DFT results

GGA-PBEsol run on GeS2 in Fdd2 finished: calculated minimum direct energy gap = 2.435 eV
r²SCAN run on monoclinic Ga2O3, uniaxially strained by -1.6% along [100] finished: calculated minimum direct energy gap = 3.015 eV; vs measured: unstrained Ga2O3 (β, monoclinic, C2/m): smallest direct gap 4.76 eV
AM05 run on LaAlIn2O6 in R-3 finished: calculated minimum direct energy gap = 2.666 eV
GGA-PBEsol run on pyrite-type SiN2 finished: calculated minimum direct energy gap = 5.659 eV